Calculated properties

At the HSE06 + spin-orbit coupling level, spinel Zr<sub>3</sub>N<sub>4</sub> shows a 900 K thermoelectric power (TEP) without doping of -338 uV/K. According to r2SCAN + spin-orbit coupling, Sr<sub>4</sub>PtTi<sub>3</sub>O<sub>12</sub> in #83 (remark: The undoped crystal's own electrons and holes change the coefficient by 10 μV/K or more up to 10¹⁸ per cm³ at 900 K, and the second set's often at heavier doping and lower temperature too. Those values hang on the gap, and on giving electrons and holes the same relaxation time. r2SCAN usually makes a gap too narrow. HSE06 gives these bands a gap of 2.66 eV) has a 900 K thermoelectric power (TEP) without doping of -699 uV/K. According to r2SCAN + spin-orbit coupling, Ba2Mg2P3 in C2/m (remark: The undoped crystal's own electrons and holes change the coefficient by 10 μV/K or more up to 10¹⁸ per cm³ at 600 K and up to 10¹⁹ at 900 K, and the second set's often at heavier doping and lower temperature too. Those values, of which some even have their sign reversed, hang on the gap, and on giving electrons and holes the same relaxation time. r2SCAN usually makes a gap too narrow. HSE06 gives these bands a gap of 0.94 eV) has a zero-doping Seebeck coefficient at room temperature in the third most conductive principal direction of -550 uV/K, a zero-doping Seebeck coefficient at 600 K in the third most conductive principal direction of -409 uV/K and a zero-doping Seebeck coefficient at 900 K in the third most conductive principal direction of -316 uV/K. According to HSE06 + spin-orbit coupling, AgScTe<sub>2</sub> in #164 has a 300 K thermoelectric power (TEP) without doping of 398 uV/K, a 600 K thermoelectric power (TEP) without doping of 172 uV/K and a 900 K thermoelectric power (TEP) without doping of 98 uV/K. At the r2SCAN + spin-orbit coupling level, BaIn2 in Imma (remark: The undoped crystal's own electrons and holes change the coefficient by 10 μV/K or more up to 10²¹ per cm³ at 300 K, up to 10²¹ at 600 K and up to 10²¹ at 900 K, and the second set's often at heavier doping and lower temperature too. Those values hang on the overlap, and on giving electrons and holes the same relaxation time. r2SCAN can close a real gap. HSE06 gives these bands no gap) shows a Seebeck coefficient along c at zero doping and T = 300 K of 17 uV/K, a Seebeck coefficient along c at zero doping and T = 600 K of 28 uV/K and a Seebeck coefficient along c at zero doping and T = 900 K of 31 uV/K. At the r2SCAN + spin-orbit coupling level, CuInMo<sub>2</sub>O<sub>8</sub> in #15 (remark: The undoped crystal's own electrons and holes change the coefficient by 10 μV/K or more up to 10¹⁹ per cm³ at 600 K and up to 10²⁰ at 900 K, and the second set's often at heavier doping and lower temperature too. Those values, of which some even have their sign reversed, hang on the gap, and on giving electrons and holes the same relaxation time. r2SCAN usually makes a gap too narrow. HSE06 gives these bands a gap of 1.18 eV) shows an undoped Seebeck coefficient along the best-conducting direction at room temperature of 35 uV/K, an undoped Seebeck coefficient along the best-conducting direction at 600 K of -89 uV/K, an undoped Seebeck coefficient along the best-conducting direction at 900 K of -100 uV/K, a 300 K undoped thermopower along the axis of second-highest σ of -735 uV/K, a 600 K undoped thermopower along the axis of second-highest σ of -442 uV/K and a 900 K undoped thermopower along the axis of second-highest σ of -323 uV/K. At the r2SCAN + spin-orbit coupling level, BiCuZrS<sub>4</sub> in #74 (remark: The undoped crystal's own electrons and holes change the coefficient by 10 μV/K or more up to 10¹⁹ per cm³ at 600 K and up to 10²⁰ at 900 K, and the second set's often at heavier doping and lower temperature too. Those values, of which some even have their sign reversed, hang on the gap, and on giving electrons and holes the same relaxation time. r2SCAN usually makes a gap too narrow. HSE06 gives these bands a gap of 0.87 eV) shows an undoped thermopower at room temperature with ∇T along a of -288 uV/K, an undoped thermopower at 600 K with ∇T along a of -224 uV/K, an undoped thermopower at 900 K with ∇T along a of -236 uV/K, an undoped b-axis Seebeck coefficient at room temperature of -329 uV/K, an undoped b-axis Seebeck coefficient at 600 K of -203 uV/K and an undoped b-axis Seebeck coefficient at 900 K of -185 uV/K. According to HSE06 + spin-orbit coupling, BaAg2SnSe4 in I222 has an undoped thermopower at 600 K with ∇T along a of -238 uV/K, an undoped thermopower at 900 K with ∇T along a of -135 uV/K, an undoped b-axis Seebeck coefficient at 600 K of 109 uV/K, an undoped b-axis Seebeck coefficient at 900 K of 150 uV/K, a Seebeck coefficient along c at zero doping and T = 600 K of -167 uV/K and a Seebeck coefficient along c at zero doping and T = 900 K of -92 uV/K.